Sc2VAsO8 [I-4] / r2SCAN / electron band mass: 3.49 m₀
orthorhombic MnV6W [Cmmm] / PET-OMat-S (machine-learned potential) / formation energy per atom: -0.08 eV/atom
tetragonal FeHfMnSi2 [I-4m2] / PBEsol / density of states within about 0.2 eV of the Fermi energy: 0.606 states/eV per atom / near-EF spin polarization: -34.40 % / max. atomic spin moment ms: 1.954 Bohr magnetons / magneto-crystalline anisotropy energy per atom (positive values indicate an easy axis): 0.038 meV per atom / E_MCA/V (easy axis positive): 0.448 MJ/m³ / orbital moment m_orb of the most strongly magnetic element: 0.027 Bohr magnetons
cubic La2Sn2O7 (lanthanum stannate) [Fd-3m], +3% [110] uniaxial strain, lateral dimensions fixed / HSE06 / mean nearest-neighbour distance: 2.155 Å / min. Sn–1NN distance: 2.077 Å / maximum first-shell bond length around tin: 2.129 Å
monoclinic Co2Nb [C2/m] / r2SCAN (remark: doubtful: it relaxed to a cell whose proportions differ from the given one's by over 8%) / longitudinal wave velocity of the polycrystalline aggregate: 5.369 km/s / transverse sound velocity vt of the polycrystalline aggregate: 2.386 km/s / θD from elastic constants: 340.7 K; vs measured: Co2Nb (MgCu2 type, Fd-3m): Debye temperature = 495 K (calorimetric, extrapolated to 0 K)
rhombohedral Pb3Se4Sn [R-3m] / HSE06 / average volume per atom: 28.8 Å3/atom
cubic Ta5Ti3 [Im-3m], at the lattice parameters of Ta5W3 / r2SCAN / mean nearest-neighbour distance: 2.810 Å / mean bond length between the Ti site and its 8 nearest neighbours: 2.810 Å
cubic BNi6Sc2 [Fm-3m] / PBEsol / density of states within about 0.2 eV of the Fermi energy: 0.699 states/eV per atom / elastic stiffness coefficient c11: 238.6 GPa / elastic stiffness coefficient c12: 150.8 GPa / elastic stiffness coefficient c44: -17.24 GPa